DFT results

With LDA, we obtain for Ge$_2$TeSe (space group Pm) a V/N of 24.0 Å3/atom. With LDA, we obtain for a 2D slab of MoWSe$_3$Te (space group P2/m) (1 layer) a computed minimum direct band gap of 1.490 eV. With MACE-MPA-0 (machine-learned potential), we obtain for W3MoTe3Se5 (space group Pm) (remark: doubtful: it includes the strain energy of another functional's geometry) a ΔE$_{mix}$ vs. Pm W$_3$MoTe$_8$ and Pm W$_3$MoSe$_8$ of 0.492 meV/atom. With PBEsol, we obtain for delafossite InAgO$_2$ a computed band gap E$_g$ of 0.26 eV. Experiment gives it a band gap of 1.92 eV (α, delafossite). With revPBE, we obtain for PbSn$_2$Cd$_3$Au$_9$ (space group R3) a formation energy from the elements of -0.07 eV per atom. Calculations on Ga$_2$AlAs$_3$ (space group Cmc2$_1$) with PBEsol yield a computed minimum direct band gap of 0.913 eV. Calculations on a 2D slab of Sn$_2$S$_3$Se (space group Cm) (1 layer) with PBEsol+D3(BJ) (remark: doubtful) yield a conduction band minimum below the vacuum level of 5.23 eV. Calculations on fluorine substituting for oxygen (site 2 of 3) in TiBaO$_3$ (space group Pmm2) (under +0.8% of biaxial strain in the (100) plane, 1 in 24) with SevenNet-0+D3(BJ) (machine-learned potential) yield a ΔE$_{sub}$ of -0.81 eV. With LDA, we obtain for the (100) MoTi surface (space group Cmmm) (11.1 Å film) a surface energy of 3.03 J/m². With PBE, we obtain for a neutral gallium-on-indium antisite defect in Al$_2$GaInN$_4$ (space group I$\bar{4}$) (32-atom cell, from the pure elements) an energy of formation of -1.11 eV. Calculations on RuSrBaO$_4$ (space group I4mm) with MACE-MPA-0 (machine-learned potential) yield a formation energy from the elements of -2.17 eV per atom. Calculations on NiFe$_5$ (space group Cmmm) with PBE yield an electronic DOS in a window of about ±0.2 eV centered on the Fermi energy of 0.997 states/eV per atom, a spin polarisation near the Fermi level of 10.60 % and a maximum local spin moment of 2.456 μB. Calculations on the (11-20) surface of rhombohedral LaGaO3 (space group R-3c) (8.3 Å film) with revPBE+D3(BJ) yield a computed band gap E$_g$ of 2.88 eV. Experimentally, bulk LaGaO3 (orthorhombic perovskite, Pnma) has a band gap of 4.4 eV. With PBE, we obtain for a neutral Al interstitial in wurtzite AlN (space group P63mc) (36-atom cell, Al-rich) an energy of formation of 9.78 eV. Calculations on fcc Pt with WC (remark: doubtful) yield an electronic DOS in a window of about ±0.4 eV centered on the Fermi energy of 1.524 states/eV per atom. Calculations on the (100) surface of TiMo5 (space group P2/m) (11.0 Å film) with MACE-MPA-0 (machine-learned potential) yield a surface energy of 3.30 J/m².